r2SCAN meta-GGA predicts that the (11-23) surface of CaMg3(CO3)4 (R32) (ending in half a plane of O over half a plane of C, Ca, half a plane of O, O, O, half a plane of Mg, C, 2 O, 2 O (out of 3 O) and Mg and, on the other side, ending in O (out of 3 O) over half a plane of Mg, C, 2 O, half a plane of O, O, half a plane of C, Mg, 3 O, half a plane of O and C) has a mean surface energy of 0.74 J/m², a filled surface states above valence top of 0.64 eV and a mean tensile surface stress averaged over directions of 0.7 N/m.
r2SCAN meta-GGA predicts that the (01-12) face of PdCrO2 delafossite (terminated by O over PdCr) has a tensile surface stress averaged over directions of 0.8 N/m.
r²SCAN+rVV10 with HSE06 band edges predicts that the point defect H_i in zirconium disulfide (R-3m) (at the chemical potential limit most favorable to the defect) has a formation energy with Fermi level in mid gap of 0.63 eV.
r²SCAN with HSE06 band edges predicts that the point defect Sn_Ti in Ti3Sn7O20 (Cmmm) (2a site (0, 0, 0), most favorable growth conditions for the defect) (remark: Its formation energy is below zero at every Fermi level, so either the crystal takes up this defect in bulk, or a competing phase that would limit it isn't listed) has a formation energy with Fermi level in mid gap of -0.25 eV.
r²SCAN+U predicts that Ca2MnGaO5 (Ima2) has a magnetisation of 0.42 T and a spin polarisation at Fermi level of 100 %.
r²SCAN+rVV10 with HSE06 band edges predicts that the point defect Vac_Tl in thallium bismuth telluride (R-3m) (at the chemical potential limit most favorable to the defect) has a formation energy with Fermi level in mid gap of 0.01 eV.
r²SCAN+rVV10 with HSE06 band edges predicts that the point defect H_i in potassium hexaiodotellurate (P2_1/c) has a zero phonon line (hole capture at charge 0) of 1.19 eV, a relaxation energy (hole capture at charge 0) of 0.62 eV, an emission peak if radiative (hole capture at charge 0) of 0.58 eV and an emission width at 300 K (hole capture at charge 0) of 0.43 eV.
r2SCAN meta-GGA predicts that the (100) face of La3Mg4Zn4 (Immm) (terminated by La3Mg4Zn4 over La3Mg4Zn4) has a surface energy of 0.96 J/m².
r²SCAN with HSE06 band edges gives the point defect Eu_Li in lithium tetrafluoroaurate (C2/c) (at the chemical potential limit most favorable to the defect) a formation energy with Fermi level at valence band top (charge +2) of -1.59 eV and a formation energy with Fermi level at valence band top (charge +1) of 0.07 eV.
HSE06 hybrid DFT predicts that the (100) face of ordered Ba0.5Sr0.5CuSF (P4mm) (terminated by SrCuSF over BaCuSF, from the bulk band edges) has an ionization potential of 4.26 eV.
r²SCAN with HSE06 band edges gives Mg on Zn's site in MgZn3O4 (Pmn21) (site 4b at 0.25 0.33 0.5, in the growth that favours it most) a formation energy with Fermi level in mid gap of 0.12 eV.
r²SCAN+rVV10 with HSE06 band edges gives the point defect Vac_Au in K2Au2SnS4 (P-1) (2i, frac. coords. 0.47 0.28 0.18, growth conditions minimizing the defect's E_form) a formation energy with Fermi level at valence band top (charge +1) of 0.18 eV and a formation energy with Fermi level at valence band top (charge -1) of 1.86 eV.
r2SCAN meta-GGA predicts that the (101) surface of Ba2SrRuO6 (I4/m) (ending in half a plane of O over Ba, O and O and, on the other side, ending in half a plane of O over Sr) has a mean surface energy of 0.94 J/m² and a mean tensile surface stress averaged over directions of 0.9 N/m.
r²SCAN with HSE06 band edges predicts that the point defect S_N in BeCN2 (I-42d) has a zero phonon line (electron capture at charge 0) of 3.38 eV, a relaxation energy (electron capture at charge 0) of 2.90 eV, a mean phonon energy (electron capture at charge 0) of 53 meV, a lower bound on the Huang Rhys factor (electron capture at charge 0) of 54.4 and a classical barrier to nonradiative capture (electron capture at charge 0) of 0.02 eV.
r²SCAN with HSE06 band edges predicts that the point defect C_Ge in α-germanium (at the chemical potential limit most favorable to the defect) has a formation energy with Fermi level in mid gap of 2.55 eV.
DD-RSH-CAM predicts that the point defect Vac_O in rhombohedral yttrium oxyfluoride (remark: further charges may be stable) has an emission width at 300 K (hole capture at charge +1) of 0.82 eV.
r²SCAN+rVV10 predicts that a neutral S vacancy in NiPS3 (C2/m) (site 8j at 0.25 0.33 0.24, S-rich) has a unrelaxed formation energy of 1.96 eV and a change of net moment of 0.0 μB.
r²SCAN with HSE06 band edges gives the point defect Al_i in Sr3Al2P4 (C2/c) a zero phonon line (hole capture at charge +2) of 1.22 eV, a relaxation energy (hole capture at charge +2) of 0.33 eV, a mean phonon energy (hole capture at charge +2) of 33 meV, a lower bound on the Huang Rhys factor (hole capture at charge +2) of 9.8, a classical barrier to nonradiative capture (hole capture at charge +2) of 0.62 eV and an emission peak if radiative (hole capture at charge +2) of 0.90 eV.
r²SCAN+rVV10 predicts that the (100) face of Rb5GeP3 (Pnma) (terminated by Rb over Rb, from the bulk band edges) (remark: The ionisation energy lies outside the usual range, so it may be wrong) has an ionization potential of 1.61 eV.
r²SCAN+rVV10 with HSE06 band edges predicts that the point defect F_Se in La3ZnGaSe7 (P6_3) (multiplicity 6, Wyckoff letter c, fractional position 0.09, 0.57, 0.73) has a zero phonon line (electron capture at charge 0) of 1.33 eV, a relaxation energy (electron capture at charge 0) of 0.68 eV, a mean phonon energy (electron capture at charge 0) of 18 meV, a lower bound on the Huang Rhys factor (electron capture at charge 0) of 37.7, a classical barrier to nonradiative capture (electron capture at charge 0) of 0.16 eV and an emission peak if radiative (electron capture at charge 0) of 0.65 eV.
r2SCAN meta-GGA predicts that the (001) face of Ca2Ni4ZnP3 (P-4m2) (terminated by Ca over P) has a work function of 2.65 eV.
r²SCAN+rVV10 predicts that the (101) face of BeSnSb2 (I-42d) (terminated by a half layer of Sb over Sn, from the bulk band edges) has an electron affinity of 4.23 eV.
r²SCAN+rVV10 predicts that the (001) surface of PrTeCl (P4/nmm) (ending in half a plane of Cl over Pr) (remark: 4f levels left out) has a tensile surface stress averaged over directions of 1.7 N/m.
HSE06 hybrid DFT gives B on Ga's site next to Mn on Ga's site in wurtzite GaN (P63mc) a transition level above valence band (+2/+1) of 0.64 eV, a transition level below conduction band (+2/+1) of 2.56 eV, a transition level above valence band (+1/0) of 0.87 eV, a transition level below conduction band (+1/0) of 2.33 eV, a transition level above valence band (0/-1) of 1.65 eV and a transition level below conduction band (0/-1) of 1.55 eV.